DFT results

LaNbRh2Bi2 [Pmn21] / r²SCAN + SOC / hole-band spin splitting 31 meV / valence-band spin-splitting coefficient α 0.54 eV Å / spin splitting of the conduction band 12 meV
U2LaRb3Se6 [C2/m, no. 12] / r²SCAN+rVV10 / U-projected spin moment magnitude from a calculation with spin-orbit coupling 2.54 μ_B / total spin magnetization with SOC 5.78 μB per formula unit
Ga8Ni3Y3 [C2/m, no. 12] / r²SCAN / volume-normalised absorption cross-section of a small spherical particle in water over 400–700 nm 14 μm²/μm³ / volume-normalised absorption cross-section of a small spherical particle in water over 700–1350 nm 4.3 μm²/μm³
NbScSi2O8 [I-4m2, no. 119] / r²SCAN / shear modulus 112 GPa / Young's modulus E 288 GPa / negative ratio of transverse to axial strain 0.29 / ρ 4.29 g/cm3 / K 228 GPa / Ranganathan–Ostoja-Starzewski anisotropy index 0.74
C12H11CdN5O6 [P-1, no. 2] / r²SCAN+rVV10 / calculated band gap E_g 3.15 eV
C15H13N3 [P-1, no. 2] / r²SCAN+rVV10 shifted to the HSE06 gap / E_onset (direct absorption, α = 1/μm) 3.87 eV / calculated blueshift of the absorption onset from the bandgap 0.01 eV / E_onset (direct absorption, α = 10/μm) 3.87 eV / absorption coefficient at 589 nm from direct transitions 0.00 per μm / limiting efficiency of a 0.5-micrometre-thick solar cell based on the direct absorption spectrum 0.1 %
mitscherlichite (K2CuCl4·2H2O) / r²SCAN / m_e* (∥ ab) 38 m₀ / c-axis electron effective mass 47 m₀
Au6Sc5Y [Immm, no. 71] / r²SCAN / ε_2 at 3 eV excluding the intraband (Drude) term 8.0 / ε_2 at 5 eV excluding the intraband (Drude) term 7.3